Crystal & Symmetry & System & Method & Remark & Result \\
\hline
α-Ti & P6$_3$/mmc & single tin impurity atom & r²SCAN & it replaces Ti & solution energy relative to the elemental solute -1.01 eV; solution enthalpy at the solid solubility limit 0.36 eV; misfit volume ΔV 3.3 Å³ per solute atom; strongest impurity–vacancy binding energy (vacancy on a neighbouring site) 0.23 eV \\
InAlP2 & P-4m2 & C on P's site, in the growth that favours it most & r2SCAN with HSE06 band edges & - & formation energy (E$_F$ = E$_g$/2) 1.72 eV \\
rhombohedral Sr$_3$YFeO$_6$ & R-3c & (10-11)-oriented surface, half a plane of Fe termination above O, from the bulk band edges & HSE & - & ionization potential (IP) 5.42 eV \\
Mn2Ge & P63/mmc & dilute As solute & r²SCAN & it replaces Ge; with a chemical potential of -0.36 eV for the replaced atom & solution energy relative to the elemental solute -0.44 eV \\